Formula  Symmetry  System  Theory  Remark  Result
MoN (molybdenum mononitride)  Pnma  vacancy-assisted lithium migration, Mo-site substitution plus Mo vacancy, b < c < a cell convention  r2SCAN  a structure wasn't relaxed in its final electronic state  Bader charge on Li at the saddle point 0.87 e; m_Li at the TS 0.01 Bohr magnetons; transition-state relaxation volume -5.4 Å^3; nearest lithium-nitrogen distance at the transition state 2.00 angstrom; nearest lithium-molybdenum distance at the transition state 2.52 angstrom
Mo-site Li in amorphous MoN  -  sample mean, one value per site  r2SCAN  a learned potential made the glass  electrons lost by Li according to Bader charge analysis 0.87 e; Bader volume of Li 2.8 Å^3; local moment on the Li atom 0 Bohr magnetons; distance from Li to its nearest neighbor 1.94 angstrom